First-principles data

crystal, symmetry, system, method, remark, result
RuCu8, I4/mmm, -, r2SCAN, -, density 9.561 g/cm³; mean distance to the nearest neighbour 2.521 Å; lattice constant a 7.651 Å; lattice constant c 3.616 Å; mean distance from the Ru site to its 12 nearest neighbours 2.572 Å
Cs2Au2Se3S, Amm2, -, HLE17, -, electron effective mass 0.80 m_e
GaInBaTe4, "P-42m, No. 111", -, PBEsol, -, hole mass (harmonic mean over directions) 0.267 m_e; shear modulus (Hill average) 12.98 GPa; Young's modulus (Hill average) 32.88 GPa; elastic constant C11 37.25 GPa; elastic constant C12 14.79 GPa
hexagonal Pd2Ge, P-62m, -, PBEsol, -, formation energy -0.58 eV/atom
Au2RbCs3P2, "Pm, No. 6", -, PET-MAD-S 1.6 (machine-learned potential), -, volume 34.2 Å³/atom
MgPb3S3Se, "R3m, No. 160", -, PBEsol, -, shear modulus (Hill average) 30.53 GPa; Young's modulus (Hill average) 78.62 GPa; elastic constant C11 93.95 GPa; elastic constant C12 40.97 GPa; elastic constant C13 47.67 GPa
GaAl2P3, Imm2, +1% biaxial strain in the (001) plane, RS-DDH, -, calculated smallest direct gap 2.596 eV
Pt3TiS6Te2, "P3m1, No. 156", -, r²SCAN+rVV10, -, magnetic moment 0.04 μB/atom
Tl2MnSnSe4, I-42m, -, MACE-MPA-0 (machine-learned potential), -, highest zone-centre vibration of the computed cell 229.1 cm⁻¹
In6NP4As, "R3, No. 146", +1% biaxial strain in the (0001) plane, GFN1-xTB (tight binding), without LO-TO splitting, highest zone-center phonon 375 cm-1
BiPTe, "C2/m, No. 12", at 1 GPa, rev-vdW-DF2, doubtful, volume 27.9 Å³/atom
InAgZr2, "Pmmm, No. 47", -, PBEsol, -, lowest optical phonon at the zone centre (negative if imaginary) 96.01 cm⁻¹; electron-phonon coupling constant λ 0.467; electrons' mean free path at 300 K 4.923 nm
Ni5Sb, "Cmmm, No. 65", -, PET-OMat-S (machine-learned potential), -, volume 12.1 Å³/atom
TlSbBr6, C2/m, -, HISS, -, calculated smallest direct gap 2.049 eV
ZnHg2MgSe4, "R3m, No. 160", +0.8% uniaxial strain along [0001], r²SCAN+SOC, -, calculated smallest direct gap 0.347 eV
KIBr2, "P63/mmc, No. 194", -, PBEsol, -, elastic constant C44 0.16 GPa
TiSi4C5, "I-4m2, No. 119", -, r2SCAN, without LO-TO splitting, highest zone-center phonon 899 cm-1
ScK2Cl5, "P4/mmm, No. 123", -, LDA, doubtful: it includes the strain energy of another functional's geometry, formation energy -2.21 eV/atom
IrMo2Si3, "P4/mmm, No. 123", -, HSE06, without LO-TO splitting, highest zone-center phonon 383 cm-1
VZr2N3, "Immm, No. 71", -, HSE06, without LO-TO splitting, highest zone-center phonon 560 cm-1
ZnBeS2, "Pmc21, No. 26", -, GLLB-SC, -, calculated smallest direct gap 5.098 eV
Y2Si3, "Imm2, No. 44", -, r2SCAN, -, electron-phonon coupling constant λ 0.300; electrons' mean free path at 300 K 8.092 nm
RbLaSnBr6, P312, +2% biaxial strain in the (11-20) plane, HSE06, -, calculated band gap 4.33 eV
Al3In2P4As, "R3m, No. 160", -, PBEsol, without LO-TO splitting, highest zone-center phonon 435 cm-1